DFT results

According to HSE06+D3, a two-dimensional (2D) nanosheet of NbS₂H [#160] (2 layers thick) has a height between the outermost atoms of 9.600 Å and a mean spacing of the layers of 6.358 Å.
According to rev-vdW-DF2, Va_Si[0] (site 5 of 5) in Ge₆Si₅C₃ [#8] (28-site supercell, all Δμ = 0 relative to the elemental phases) (remark: doubtful: it includes the strain energy of another functional's geometry) has a defect formation energy of 1.14 eV.